According to HSE06 hybrid DFT, AlIn2 (010) in Fddd, No. 70 (4.8-Å-thick slab) has an electronic density of states near the Fermi level (within about 0.2 eV) of 0.503 states/eV per atom.

At the HSE06 hybrid DFT level, the (10-10) surface of Sr2NiCu in P63/mmc (7.2 Å film) (remark: doubtful) shows an electronic density of states near the Fermi level (within about 0.2 eV) of 0.710 states/eV per atom.

At the HSE06 hybrid DFT level, Bi3Mn2 in R-3c, No. 167 shows an electronic density of states near the Fermi level (within about 0.2 eV) of 0.464 states/eV per atom, a spin polarization P close to the Fermi level of -16.42 % and a maximum spin magnetic moment on a single atom of 4.232 μ_B.

At the DFT-LDA level, the (110) surface of MgZrPtPd in F-43m (13.7 Å film) (remark: doubtful) shows an electronic density of states near the Fermi level (within about 0.2 eV) of 0.660 states/eV per atom.

At the r2SCAN meta-GGA level, Ca3In2Mg2 (100) in Immm, No. 71 (9.3-Å-thick slab) shows an electronic density of states near the Fermi level (within about 0.2 eV) of 0.610 states/eV per atom.

According to DFT (PBEsol), a (100) film of GaSb (about 14 Å thick, with As for the outermost Sb) has an electronic density of states near the Fermi level (within about 0.2 eV) of 0.361 states/eV per atom.

According to r2SCAN+D3(BJ), IrO3Sr2 (100) in Immm, No. 71 (5.5-Å-thick slab) has an electronic density of states near the Fermi level (within about 0.2 eV) of 0.568 states/eV per atom.

At the DFT (PBEsol) level, AlCaCu2 (11-20) in R3m, No. 160 (4.2-Å-thick slab) shows an electronic density of states near the Fermi level (within about 0.2 eV) of 0.825 states/eV per atom.

At the r2SCAN meta-GGA level, AuCuSi2Y2 (11-20) in P-6m2, No. 187 (8.3-Å-thick slab) (remark: doubtful) shows an electronic density of states near the Fermi level (within about 0.2 eV) of 0.245 states/eV per atom.

At the r2SCAN+SOC level, the (10-10) surface of La3AuAl3Si2 in P-62m (12.5 Å film) shows an electronic density of states near the Fermi level (within about 0.2 eV) of 0.377 states/eV per atom.

According to r2SCAN+rVV10, CaNiSrZn (11-20) in R3m, No. 160 (4.2-Å-thick slab) has an electronic density of states near the Fermi level (within about 0.2 eV) of 0.423 states/eV per atom.

At the HSE06 hybrid DFT level, AlCuIrTi (110) in F-43m, No. 216 (6.4-Å-thick slab) shows an electronic density of states near the Fermi level (within about 0.2 eV) of 0.451 states/eV per atom.